r2SCAN meta-GGA run on La3PuS4 (C2/m) finished: La-5d N(E_F) per eV per La atom = 0.55, La-4f N(E_F) per eV per La atom = 0.15, Pu-6d N(E_F) per eV per Pu atom = 0.37, Pu-5f N(E_F) per eV per Pu atom = 1.76, S-3p N(E_F) per eV per S atom = 0.061
r2SCAN meta-GGA run on tetragonal Y₂NiZn₇ (P4̄m2) finished: Y-4d N(E_F) per eV per Y atom = 1.18, Ni-3d N(E_F) per eV per Ni atom = 0.71, Zn-3d N(E_F) per eV per Zn atom = 0.011
r2SCAN meta-GGA run on monoclinic AuInP₂ (C2/m) finished: Au-5d N(E_F) per eV per Au atom = 0.056, In-5s N(E_F) per eV per In atom = 0.12, In-5p N(E_F) per eV per In atom = 0.25, P-3p N(E_F) per eV per P atom = 0.13
r2SCAN meta-GGA run on Zr3Au2Zn (P4/mmm) finished: Zr-4d N(E_F) per eV per Zr atom = 0.91, Au-5d N(E_F) per eV per Au atom = 0.12, Zn-3d N(E_F) per eV per Zn atom = 0.007